Calculated properties

Au2ScHgSi2 [P-6m2], +4.5% biaxial strain in the (0001) plane
functional: DFT-HSE06
remark: without LO-TO splitting
highest Γ-point phonon frequency: 291 cm⁻¹